ordered NaBeAs₀.₅P₀.₅ (space group C2/m)
functional: DFT-LDA
E_form: -0.44 eV atom⁻¹

BaPtZnIn (space group R3m), +1.5% uniaxial strain along [0001]
functional: r2SCAN meta-GGA
⟨ε⊥⟩: -0.281 %

Ca₂Pd₃Sb (space group R3̄m)
functional: TM
E_form: -0.76 eV atom⁻¹

ordered Mg₀.₂Cd₀.₄Hg₀.₄Te (space group R3m), +2% biaxial strain in the (0001) plane, other dimensions held
functional: DFT (PBEsol)
lowest optical phonon frequency at Γ (imaginary shown as negative): 17.41 cm⁻¹

LaSnO (space group P4/nmm)
functional: HISS
cell volume per atom: 23.2 Å³/atom

ZrAuAg₄ (space group P6/mmm)
functional: r²SCAN+SOC
D(E) averaged from about 0.2 eV below to about 0.2 eV above EF: 0.534 states/eV per atom

ordered Ba₀.₅Sr₀.₅WO₄ (space group I4̄)
functional: HSE06 hybrid DFT
cell volume per atom: 15.9 Å³/atom

clausthalite (PbSe), -3.6% uniaxial strain along [111], other dimensions held
functional: N12
strain energy per atom: 9.156 meV/atom
tension-positive uniaxial stress: -2.700 GPa